Hf6Co5Cu (Immm) by DFT (r2SCAN) => nearest-neighbour Hf–Co distance 2.74 Å, nearest-neighbour Hf–Cu distance 2.76 Å
MnVS4 (P2/m) by r²SCAN+rVV10 => nearest-neighbour Mn–S distance 2.33 Å, nearest-neighbour V–S distance 2.36 Å
Y3Bi2P (P-3m1) by r²SCAN+rVV10 => nearest-neighbour Y–P distance 2.89 Å, nearest-neighbour Y–Bi distance 3.10 Å
SrEuZn2O2S2 (P3m1) by DFT (r2SCAN) => nearest-neighbour Zn–O distance 1.89 Å, nearest-neighbour Eu–O distance 2.38 Å, nearest-neighbour Sr–O distance 2.38 Å, nearest-neighbour Zn–S distance 2.40 Å
LiV2I6 (C2) by r²SCAN+U+rVV10 => nearest-neighbour V–I distance 2.79 Å, nearest-neighbour Li–I distance 2.92 Å
C11H10N2 (P-1) by r²SCAN+rVV10 => nearest-neighbour C–H distance 1.07 Å, NN C–C separation 1.20 Å, nearest-neighbour C–N distance 1.30 Å
Ag3(AsF6)I2 (C2/m) by r²SCAN+rVV10 => nearest-neighbour As–F distance 1.74 Å, nearest-neighbour Ag–I distance 2.67 Å
MgTi5Rh6 (Immm) by DFT (r2SCAN) => nearest-neighbour Ti–Rh distance 2.63 Å, nearest-neighbour Mg–Rh distance 2.70 Å
Mo2Ga (I4/mmm) by DFT (r2SCAN) => NN Mo–Mo separation 2.66 Å, nearest-neighbour Mo–Ga distance 2.75 Å
Ca2PdZn3Ge4 (P-4m2) by DFT (r2SCAN) => nearest-neighbour Zn–Ge distance 2.43 Å, nearest-neighbour Pd–Ge distance 2.54 Å, nearest-neighbour Ca–Ge distance 3.20 Å
Ba4CrNb3O12 (Im-3m) by r²SCAN+U => nearest-neighbour Nb–O distance 2.02 Å, nearest-neighbour Cr–O distance 2.05 Å, nearest-neighbour Ba–O distance 2.88 Å
ScFe4Ru (F-43m) by DFT (r2SCAN) => NN Fe–Fe separation 2.43 Å, nearest-neighbour Fe–Ru distance 2.86 Å, nearest-neighbour Sc–Fe distance 2.86 Å
Tl2Sr3I8 (C2/m) by r²SCAN+rVV10 => nearest-neighbour Sr–I distance 3.22 Å, nearest-neighbour Tl–I distance 3.45 Å
Ba8Mn8O23 (Amm2) by r²SCAN+U => nearest-neighbour Mn–O distance 1.85 Å, nearest-neighbour Ba–O distance 2.71 Å
C26H48Cl2P2Pd (P1) by r²SCAN+rVV10 => nearest-neighbour C–H distance 1.09 Å, nearest-neighbour C–P distance 1.83 Å, nearest-neighbour Pd–P distance 2.23 Å, nearest-neighbour Pd–Cl distance 2.39 Å
Sm4Ge3S12 (R3c) by DFT (r2SCAN) => nearest-neighbour Ge–S distance 2.20 Å, nearest-neighbour Sm–S distance 2.83 Å
Eu2Cr2O7 (C2/m) by r²SCAN+U => nearest-neighbour Cr–O distance 1.73 Å, nearest-neighbour Eu–O distance 2.35 Å
MgPd3Au4 (C222) by DFT (r2SCAN) => nearest-neighbour Pd–Au distance 2.80 Å, nearest-neighbour Mg–Au distance 2.82 Å
Fe2MnGa (P4/mmm) by DFT (r2SCAN) => NN Fe–Fe separation 2.54 Å, nearest-neighbour Mn–Ga distance 2.54 Å
InWOF2 (P4/mmm) by r²SCAN+U => nearest-neighbour W–O distance 2.06 Å, nearest-neighbour W–F distance 2.13 Å, nearest-neighbour In–F distance 2.97 Å
Ac2MnCrO6 (Cmmm) by r²SCAN+U => nearest-neighbour Mn–O distance 1.90 Å, nearest-neighbour Cr–O distance 1.97 Å, nearest-neighbour Ac–O distance 2.76 Å
YPt2Zn5 (Immm) by DFT (r2SCAN) => nearest-neighbour Pt–Zn distance 2.52 Å, nearest-neighbour Y–Pt distance 2.98 Å
AgSbOSe (P4/nmm) by DFT (r2SCAN) => nearest-neighbour Sb–O distance 2.28 Å, NN Ag–Ag separation 2.76 Å, nearest-neighbour Ag–Se distance 2.78 Å
Y2IrPt3Si4 (P-4m2) by DFT (r2SCAN) => nearest-neighbour Pt–Si distance 2.39 Å, nearest-neighbour Ir–Si distance 2.46 Å, nearest-neighbour Y–Si distance 3.12 Å